DFT results

| Compound | Space group | Method | ΔE_f [eV/atom] |
|---|---|---|---|
| Nb6VAl | #200 | PET-MAD-S 1.6 (machine-learned potential) | -0.07 |